crystal, symmetry, case, functional, density of electronic states g(E) within roughly 0.4 eV on either side of the Fermi level [states/eV per atom]
Sr3La3Si4, C2, "neutral Sr-on-La antisite (site 1 of 2), 30-atom cell", r2SCAN+SOC, 0.619
Ca3Pt4Si2, C2/m, -, r2SCAN+SOC, 0.455
Ta2Se, P4/nmm, "Cd substituting for Ta (13-fold site), 1 in 16", hybrid DFT (HSE06), 0.334
PdPt2Si4, R-3m, "V_Si⁰ defect (6-fold site), 28-atom supercell", DFT-PBEsol, 0.316